{"compound": "S1 V1(010) surface", "space_group": "No. 62", "system": "6.3 Å slab", "method": "HSE06 hybrid DFT", "remark": "doubtful: it includes the strain energy of another functional's geometry", "surface energy [J/m²]": 1.08}
{"compound": "Pt2 Sn3(10-11) surface", "space_group": "No. 167", "system": "8.3 Å slab", "method": "r2SCAN+SOC", "remark": "doubtful: it includes the strain energy of another functional's geometry", "surface energy [J/m²]": 1.02}
{"compound": "Pb2 S1 Te1(11-20) surface", "space_group": "No. 160", "system": "8.5 Å slab", "method": "r2SCAN meta-GGA", "surface energy [J/m²]": 0.27}
{"compound": "F6 In1 Ni1(10-10) surface", "space_group": "No. 148", "system": "7.3 Å slab", "method": "r2SCAN meta-GGA", "surface energy [J/m²]": 0.72}
{"compound": "F3 Hg1 Na1(11-20) surface", "space_group": "No. 161", "system": "8.8 Å slab", "method": "DFT-LDA", "remark": "doubtful: it includes the strain energy of another functional's geometry", "surface energy [J/m²]": 0.45}
{"compound": "Sc5AlN6", "space_group": "Cmmm", "system": "(010) surface, 13.2 Å film", "method": "HSE06 hybrid DFT", "surface energy [J/m²]": 1.14}
{"compound": "In1 Sb1 Sn1(11-20) surface", "space_group": "No. 156", "system": "10.7 Å slab", "method": "HSE06 hybrid DFT", "remark": "doubtful: it includes the strain energy of another functional's geometry", "surface energy [J/m²]": 0.38}
{"compound": "UCuGe", "space_group": "P-6m2", "system": "(11-20) surface, 6.1 Å film", "method": "r2SCAN meta-GGA", "surface energy [J/m²]": 1.48}
{"compound": "Ag2 Be1 S4 Sn1(100) surface", "space_group": "No. 121", "system": "13.1 Å slab", "method": "mBEEF", "remark": "doubtful: it includes the strain energy of another functional's geometry", "surface energy [J/m²]": 0.67}
{"compound": "Sc5ZrN6", "space_group": "C2/m", "system": "(010) surface, 14.3 Å film", "method": "HSE06 hybrid DFT", "remark": "doubtful: it includes the strain energy of another functional's geometry", "surface energy [J/m²]": 2.92}
{"compound": "Ge3SeTe2", "space_group": "P3m1", "system": "(11-20) surface, 4.1 Å film", "method": "DFT (PBEsol)", "surface energy [J/m²]": 0.29}
{"compound": "Ga1 Mg2 Ru1(10-10) surface", "space_group": "No. 194", "system": "7.5 Å slab", "method": "DFT (PBEsol)", "surface energy [J/m²]": 1.60}